SnRhNiTi (space group No. 119) by DFT-r2SCAN → real part of the dielectric function at 633 nm 11, optical dielectric constant (imaginary part, 633 nm) 22
Ti4RuAg (space group P4/mmm) by DFT-r2SCAN → nearest-neighbour Ti–Ru distance 2.64 Å, minimum Ti–Ti interatomic distance 2.81 Å, nearest-neighbour Ti–Ag distance 2.90 Å